[r2SCAN meta-GGA] La5Tl3 (I4/mcm, No. 140): log moment slope with log volume = 2.54, hydrostatic bulk modulus = 41.1 GPa